Calculated properties

With r²SCAN, we obtain for Ti$_{2}$Ga$_{5}$Ge [#65] a volume of 15.4 Å³/atom.
Calculations on HfNb$_{5}$C$_{6}$ [#12] with r²SCAN yield a shear modulus of 211 GPa and a Young's modulus of 513 GPa.
Calculations on $\mathrm{Cu_{i}}$ in CaBi$_{2}$O$_{6}$ [#150] with r²SCAN yield a binding energy of one added Cu atom of 0.60 eV, a volume that one added Cu atom takes up of 21.8 Å³ and a change of the cell's net moment with one Cu atom added of 1 μB.
Calculations on Mg$_{3}$ZnBe$_{4}$Te$_{8}$ [#1] with r2SCAN+rVV10 yield a bulk modulus of 50 GPa.
With GGA-PBEsol, we obtain for Sc$_{4}$TaGe$_{3}$ [#140] a mean energy of a set of vacancies of 1.92 eV.
With r²SCAN, we obtain for ilmenite-type CuVO$_{3}$ [#148] a net magnetic moment of 0.00 μB/atom.
Calculations on the (011) Y$_{2}$(CO$_{3}$)$_{3}$ surface [#38] with r²SCAN yield a surface energy of 0.52 J/m2.
With r²SCAN, we obtain for Ba$_{2}$SrNiNb$_{2}$O$_{9}$ [#164] a density of 6.26 g/cm³, an energy above competing phases of 5 meV/atom and a cohesive energy of 6.22 eV/atom.
Calculations on NiTe$_{3}$ [#12] with r2SCAN+rVV10 yield a shear modulus of 15 GPa and a Young's modulus of 39 GPa.
Calculations on KH$_{2}$S$_{3}$ [#1] with r2SCAN+rVV10 yield a bulk modulus of 12 GPa.
With r²SCAN, we obtain for gamma TiAl a shear modulus of 77 GPa and a Young's modulus of 189 GPa. Experiment gives TiAl (γ, P4/mmm) a shear modulus of 75.7 GPa (298 K) and a Young's modulus of 170 GPa (298 K, approximate).
With HSE, we obtain for AgGePH$_{3}$Br$_{3}$ [#7] a calculated band gap of 3.56 eV.